Simulation summary

[transition-state theory on HSE06-D3(BJ)//r2SCAN+rVV10] a-SiO₂ slab with 4.1 surface OH per nm², reaction O-H* + Si2Cl6 → O-SiCl3* + SiHCl3, surface cell area 1.45 nm², p = 10 Pa (remark: r2SCAN+rVV10 missed its lab check on sticking probabilities; a lower path may exist; one patch of a glass that a learned potential made; the slab has a lower form; with estimated vibrations): log10 of the first-order rate constant for reaction of the adsorbed species, in s⁻¹, at 250 °C = -5.0